Calculated properties

1. step 1,3-cyclohexadiene* → cyclo[CH₂CHCHCHCHCH]* + H* on Mo(110) bearing a precoverage of 3.6 PF₃ per nm², 1.12 nm² cell, chd: 1,3-cyclohexadiene: RPBE//rev-vdW-DF2 (remark: any barrier to entering the layer is left out) TS energy vs. gas-phase reactant -0.15 eV
2. reaction Ru(acac)2(CO)2* → Ru(acac)2(CO)* + CO* on Ru(10-15) precovered with 5.9 CO per nm², 1.69 nm² cell, acac: acetylacetonate: rev-vdW-DF2 (remark: this method missed its lab check on clean surfaces' barriers; any barrier to entering the layer is left out) TS energy vs. gas-phase reactant -2.82 eV
3. the reaction AlH3(N(CH3)3)* → AlH2(N(CH3)3)* + H* on Rh(111) precovered with 6.0 Cl per nm², 1.01 nm² cell: optB88-vdW//rev-vdW-DF2 (remark: the same calculation in rev-vdW-DF2 missed its lab check on clean surfaces' barriers; the saddle has no imaginary mode on a rigid slab; the saddle is mainly another motion than the bond's breaking) TS energy vs. gas-phase reactant -3.44 eV, transition-state energy relative to that on the clean surface, both referenced to the gas phase 0.34 eV